{"compound": "gas-phase reaction SnMe3(iBu) → SnMe3 + iBu", "method": "CCSD(T)//PBE0-D3(BJ)", "DH_298 (bond dissociation enthalpy) [kJ mol⁻¹]": 285.5}
{"compound": "single In atom on suspended graphene with a one-ring pore (six C atoms removed) and O substituted at its 6 rim sites", "system": "at its final position after adsorption", "method": "r²SCAN+rVV10", "remark": "this method missed its lab check", "vertical distance from the sheet midplane [Å]": 0.45}
{"compound": "dissociative electron attachment to gas-phase InH2(NH3) yielding H⁻ and InH(NH3)", "method": "CCSD(T)//ωB97X-D3(BJ)", "remark": "not checked against measurements", "reaction threshold energy from thermochemistry at 0 K [eV]": 0.89}
{"compound": "surface reaction WF* + H* = W* + HF* on the (110) facet of W", "method": "RPBE//rev-vdW-DF2", "remark": "this method puts whole depositions too far uphill", "reaction energy for separately adsorbed reactants and products [eV]": 2.31}
{"compound": "aqueous conversion of [Ru(C2H4N4)(H2O)5]³⁺ (octahedral, doublet, ligand bound by 1 ring N, protonated at ring N) to [Ru(C2H5N4)(OH)(H2O)4]³⁺ (octahedral, doublet, ligand bound by 1 ring N, protonated at ring N ×2)", "system": "balanced by liquid water; ligand, in any protonation state: 3-amino-1,2,4-triazole", "method": "PBE0-D3(BJ)/SMD//B3LYP-D4 with no outer waters", "remark": "not checked against measurements", "Gibbs energy change under standard-state conditions at 25 °C [kJ mol⁻¹]": 2.5}
{"compound": "bare TiN(100) surface", "system": "etch step *NH + HF(g) → F (on 1 Ti) + *NH-H (HF splitting its H-F bond; once the site has reacted with 1 HF), 1.16 nm^2 surface supercell", "method": "rev-vdW-DF2//r²SCAN+rVV10", "remark": "not checked against measurements; a barrierless path may exist; a higher saddle may lie on the way", "intrinsic barrier from the adsorbed state [eV]": 0.98, "transition-state energy relative to the separated reactants [eV]": -0.10, "Eb,rev [eV]": 0.38}
{"compound": "AlMeCl2 adsorbed on Si0.5Ge0.5(100)-(2×1), with one H on each dimer atom", "system": "coverage 0.82 per nm², intact", "method": "rev-vdW-DF2//r²SCAN+rVV10", "remark": "not checked against measurements; one random arrangement of the alloy; counts from the monomer, though the vapour can be largely dimers", "adsorption energy (negative if bound) [eV]": -0.69}
{"compound": "RuSi", "space_group": "Pm-3m", "system": "free-standing 1.9 nm thick (100) film, 13 atomic layers, both faces Si-terminated", "method": "PBEsol on rescaled r²SCAN geometries", "remark": "this method missed its lab check on elements' work functions", "work function [eV]": 5.43}
{"compound": "V_O in a-In-Ga-Zn-O (In:Ga:Zn = 4:1:1)", "system": "model 1 (174 atoms/cell)", "method": "HSE06 + transition-state theory with r²SCAN prefactors", "remark": "a learned potential made the glass; not checked against measurements; the highest saddle's energy is only estimated", "activation energy for defect diffusion (charge +2, 100–400 °C) [eV]": 1.46, "log10 of the pre-exponential factor of the diffusion coefficient in cm²/s, q = +2, from 100 to 400 °C": -0.7}
{"compound": "bare monoclinic ZrO2(-111)", "system": "reaction Hf(NMe2)3* → Hf(NMe2)2* + NMe2* (further dissociation; following Hf(NMe2)4 → Hf(NMe2)3* + NMe2*; the grafted Hf is bonded to three O of the surface), 1.33 nm² cell", "method": "r²SCAN+rVV10", "remark": "not checked against measurements", "energy barrier [eV]": 1.50, "energy barrier of the reverse step [eV]": 0.24}
{"compound": "dissociative electron attachment to gas-phase IrH(CO) producing IrH⁻ and CO", "method": "ωB97M-V//ωB97X-D3(BJ)", "remark": "not checked against measurements", "reaction threshold energy from thermochemistry at 0 K [eV]": 0.95}
{"compound": "anatase-type TiO2 with Ti-site co-doping by 1 Ga and 1 P per 8 formula units", "system": "stress-free P1 structure, lowest-energy arrangement identified", "method": "r²SCAN+rVV10", "remark": "not checked against measurements", "mean bond distance around Ti [Å]": 1.917, "Ti effective coordination number": 5.3, "mean bond distance around Ga [Å]": 1.844, "Ga effective coordination number": 3.8, "mean bond distance around P [Å]": 1.551, "P effective coordination number": 4}
{"compound": "amorphous Si4O5N2", "system": "one HF molecule, at one cell's bottleneck, in a ring of 8 Si, 3 N and 5 O atoms, centred 1.91 Å from the nearest atom of the undisturbed glass, closest contact H to O 1.80 Å, at the transition state", "method": "r²SCAN+rVV10", "remark": "a learned potential made the glass; for the intact gas, which may also react with the glass", "atoms-in-molecules (AIM) net molecular charge [e]": -0.04, "molecular bond length d [Å]": 0.951, "largest atomic displacement u_max (glass atoms only) [Å]": 0.52, "strain energy E_strain of the host glass [eV]": 0.59}
{"compound": "tungsten substituted for indium near the interface of amorphous Al2O3 with the (001) face of bixbyite In2O3", "system": "in bixbyite In2O3, 3.7 Å from interface 1", "method": "DFT (r2SCAN)", "remark": "one site in one model; shallow levels aren't counted", "charge state stable throughout the bixbyite In2O3 bandgap [e]": 3}
{"compound": "hafnium(IV) silicate", "space_group": "I41/amd, tetragonal", "system": "silicon vacancy, charge -3, spin 1/2, about Cs symmetry, nucleus: O with 2 Hf at 1.91 to 1.97 Å, 2.6 Å from the atom with the most spin", "method": "hybrid DFT (HSE06)", "remark": "this charge is never the stable one", "integrated p spin density inside the atomic PAW sphere [electrons]": 0.014}
{"compound": "β-Si3N4(0001) with 6.0 surface NH2 and 6.0 surface NH species per square nanometre", "system": "reaction N-H* + Hf(MeCp)2Me(OMe) → N-Hf(MeCp)2(OMe)* + CH4 (first ligand exchange), periodic surface cell, 1.50 nm²", "method": "RPBE//r²SCAN+rVV10", "remark": "not checked against measurements", "E_ads before reaction (negative = bound) [eV]": 0.40, "energy change on going from the separated reactants to the separated products [eV]": 0.35, "energy change from the separated reactants to the separated products, at the energetically preferred site found [eV]": 0.10, "energy of the adsorbed products relative to the separated reactants, before desorption [eV]": 0.43, "desorption energy of the gas-phase product [eV]": -0.08}
{"compound": "amorphous Ga2O3", "system": "Ga atom (neighbours O at 1.85, 1.91, 1.93 and 2.06 Å; H at 1.63 Å; nearest metal Ga at 2.92 Å; 1.63 Å from the defect) at an O vacancy holding two H (charge +2; as one H on metal and a hydroxyl; the missing O was bonded to 3 Ga; nearest metals Ga at 1.8 Å, Ga at 1.9 Å, Ga at 2.2 Å, Ga at 2.8 Å and Ga at 2.9 Å)", "method": "HSE06 ΔSCF on r²SCAN geometries", "remark": "not checked against measurements; a learned potential made the glass; without the cell's charged background, about 0.2 eV higher per unit of positive charge", "XPS chemical shift ΔEb of the Ga 2p level relative to its mean in the defect-free film [eV]": 0.25}
{"compound": "Sn-alloyed polar Pca2₁ HfO2 with Sn on 6.25% of cation sites", "system": "film orientation (111), 0% biaxial strain, Hf30Sn2O64 simulation cell, one quasi-random structure", "method": "r²SCAN+rVV10", "unit-cell volume per cation site [Å3]": 33.10, "mean polar displacement of the anions from their fluorite sites [Å]": 0.281, "mean in-plane stress (tensile positive) [GPa]": -0.2}
{"compound": "gas-phase reaction ScBr3 + NH3 → ScBr2(NH2) + HBr", "method": "ωB97M(2)//PBE0-D3(BJ)", "remark": "not checked against measurements", "298 K reaction enthalpy [kJ mol⁻¹]": 92.8}
{"compound": "a-InGaZnO4 obtained at a quenching rate of 270 K ps⁻¹", "system": "O atom (bonded to 2 In and 2 Zn at 1.90 to 2.23 Å), non-defective cell, melt-quench realization 7", "method": "HSE06 on r²SCAN geometries", "remark": "such values missed their lab check; a learned potential made the glass", "¹⁷O quadrupole coupling C_Q (eQV_zz/h) [MHz]": 2.72}
{"compound": "gallium mononitride", "system": "germanium atom occupying a nitrogen lattice site, M_tot = 1 μ_B at q = 0, M_tot = 0 μ_B at q = -1", "method": "r²SCAN + one-dimensional multiphonon theory with HSE06 coupling", "remark": "other routes probably dominate; such values missed their lab check badly, and real capture can be far faster", "direct nonradiative multiphonon electron capture cross section at T = 300 K, initial charge state 0 [cm²]": 2.4e-20}
{"compound": "adsorbed atomic H on Si-terminated, (112)-oriented tetragonal MoSi2 predosed with O to a coverage of 7.3 × 10¹⁴ atoms/cm²", "system": "cell cross-section 1.24 nm^2", "method": "rev-vdW-DF2", "remark": "this method missed its lab check on clean surfaces; the surface itself rearranges; the layer rearranges into a lower form than its reference; the layer has a lower arrangement that the search missed; may include a further rebuilding of the surface", "formation energy relative to H2(g) [eV]": -0.48, "weakening of adsorption relative to the clean surface (positive if weaker) [eV]": 0.04}
{"compound": "elemental silicon", "space_group": "Fd-3m, cubic", "system": "(111)[1-10] shear loading, all other σij = 0", "method": "DFT (r2SCAN)", "shortest Si–Si bond length at peak stress among bonds present in the unstrained crystal [Å]": 2.32, "d_max(Si–Si) at peak stress over the neighbour pairs of the undeformed lattice [Å]": 2.42}
{"compound": "defective SrTiO3 in the perovskite structure with 1 O vacancy and 1 Ti-site Zn per 8 f.u.", "system": "stress-free P1 structure, lowest-energy arrangement identified", "method": "r²SCAN+rVV10", "remark": "not checked against measurements; its symmetry isn't settled", "calculated bandgap energy [eV]": 1.72}
{"compound": "a 4-layer stack of MoSe2 in AbA BcB AbA BcB stacking", "system": "sites lettered from the bottom, anions in capitals, doped by two symmetric gates, carriers at 300 K, atoms held fixed", "method": "r²SCAN+rVV10", "remark": "not checked against measurements; rough if the carriers fill a light pocket", "EF − EV at p = 3×10¹³ cm⁻² [meV]": -61, "EF − EV at p = 1×10¹³ cm⁻² [meV]": -11, "EF − EV at p = 0.3×10¹³ cm⁻² [meV]": 29, "EF relative to the CBM (ns = 0.3×10¹³ cm⁻²) [meV]": -71, "EF relative to the CBM (ns = 1×10¹³ cm⁻²) [meV]": -39, "EF relative to the CBM (ns = 3×10¹³ cm⁻²) [meV]": -10}
{"compound": "gaseous MoPhCl5⁻", "system": "doublet, anion of: pentachloro(phenyl)molybdenum", "method": "ωB97X-D3(BJ)", "largest ∠Cl–Mo–Cl [deg]": 172}
{"compound": "bare α-Al2O3(0001)", "system": "ordered monolayer of the phosphonic acid C18H39O3P (R-PO(OH)2 → RPO3H* + H*, R = octadecyl, H* on a surface anion), 5.11 molecules per nm², 1 per cell", "method": "r²SCAN+rVV10 on rev-vdW-DF2 geometries", "remark": "this kind of calculation missed its lab check; such changes were mostly too negative; protons moved, so the layer isn't quite the equation's product; includes a rearrangement of the surface", "coating-induced vacuum level shift without band bending [eV]": -0.04}
{"compound": "the reaction Ru(tmm)(CO)* → Ru(CO)* + tmm* on Ru(10-11)", "system": "tmm: trimethylenemethane", "method": "harmonic transition-state theory on rev-vdW-DF2", "remark": "this method missed its lab check on barriers; no saddle was found on the path", "log10 of the forward rate coefficient in s⁻¹ at 200 °C": 7.0, "log10 of the forward rate coefficient in s⁻¹ at 300 °C": 8.2, "log10 of the forward rate coefficient in s⁻¹ at 400 °C": 9.1, "log10 of the reverse reaction rate per site in s⁻¹ at unit coverages and 300 °C": 7.0}
{"compound": "gaseous carbonyl sulfide (COS)", "system": "O atom (bonded to C), molecule in isolation", "method": "r²SCAN+rVV10", "bond length d(O-C) [Å]": 1.16}
{"compound": "iridium", "space_group": "Fm-3m, cubic", "system": "unsupported (100) film with a thickness of 1.73 nm, made, 9 monolayers, 300 K, transport along [011]", "method": "RPBE on rescaled r²SCAN geometries", "remark": "not checked against measurements", "ballistic conductance divided by width (Gb/W) [G₀/nm]": 35.3, "area-normalized ballistic conductance [×10¹⁵ S/m²]": 1.57, "(G_bal/A)/(G_bal/A)_bulk": 0.785, "conductivity ratio σ/σ_bulk assuming equal, constant relaxation times": 0.655}
{"compound": "hydroxylated α-cristobalite SiO2(101) with 4.9 single silanols per nm²", "system": "reaction O-WF5* + H2O + H2O → O-WF4(OH)* + HF + H2O (co-reactant's ligand exchange; following O-H* + WF6 → O-WF5* + HF; the grafted W is bonded to one O of the surface), periodic surface cell, 1.63 nm²", "method": "transition-state theory on RPBE//r²SCAN+rVV10", "remark": "r2SCAN+rVV10 missed its lab check on barriers; the products lie above the transition state", "log10 k (s⁻¹) for barrier crossing from the adsorbed state, 100 °C": -1.9, "log10 k (s⁻¹) for barrier crossing from the adsorbed state, 200 °C": 0.9, "log10 k (s⁻¹) for barrier crossing from the adsorbed state, 300 °C": 2.8, "log10 k (s⁻¹) for barrier crossing from the adsorbed state, 400 °C": 4.1}
{"compound": "product complex of the gas-phase reaction Si(CH3)2(N(CH3)2)2 + Si(OH)2(OSiH3)2 → Si(CH3)2(N(CH3)2)(OSi(OH)(OSiH3)2) + HN(CH3)2", "system": "singlet; second reactant: a molecular model of a geminal silanol; surface modeled: silica", "method": "ωB97X-D3(BJ)", "r(Si–N) of the scissile bond [Å]": 4.96, "Si–N Mayer BO (bond cleaved in the reaction)": 0.00, "r(H–O) of the scissile bond [Å]": 4.64, "H–O Mayer BO (bond cleaved in the reaction)": 0.00, "Si–O separation for the bond created by the reaction [Å]": 1.65, "Si-O MBO (bond formed on reaction)": 1.07}